Computed values

Formula, Case, Method, Remark, Transition level above valence band (+1/0) [eV], Pressure coefficient of the transition level's height above the valence band (+1/0) [meV/GPa], Pressure coefficient of the transition level's depth below the conduction band (+1/0) [meV/GPa]
elemental silicon (Si), "defect pair of interstitial hydrogen and a substitutional silver impurity, most stable configuration of each charge state", DFT-r2SCAN, the spin is unsure, 0.07, 28, -45